{"formula": "V6Mo", "sg": "R-3", "case": "+3% biaxial strain in the (0001) plane", "xc": "BEEF-vdW", "volume [Å³/atom]": 14}
{"formula": "Cu4MgP2", "sg": "P4_2/mnm", "case": "-2.4% biaxial strain in the (001) plane", "xc": "SevenNet-0 (machine-learned potential)", "volume [Å³/atom]": 13}